Calculated properties

Calculations on monoclinic Rb2Sb4S7 [#14] with r2SCAN+rVV10 yield a theoretical least direct gap of 1.52 eV. Calculations on Pb2SeS [R-3m] with AMSET without the carriers' screening of phonons (r2SCAN's bands fitted to HSE06's, with spin-orbit coupling) yield a mobility of holes at 900 K by AMSET of 65 cm²/(V s), a peak power factor with holes at 900 K by AMSET of 19.7 μW/(cm K²), a Seebeck coefficient with 10¹⁹ holes per cm³ at 900 K by AMSET of 199 μV/K, a peak figure of merit with holes at 900 K for an assumed lattice of 0.65, a mobility of holes at 900 K by AMSET along the second-best axis of 67 cm²/(V s) and a rate at which polar phonons scatter holes in the pure crystal at 900 K of 159.1 per ps. Calculations on the (101) surface of tetragonal LaB2C2 [#127] with DFT (r2SCAN) yield a work function of 2.58 eV. With DFT (r2SCAN), we obtain for ZnAlON [Pmc21] an electronic permittivity by r2SCAN of 4.17.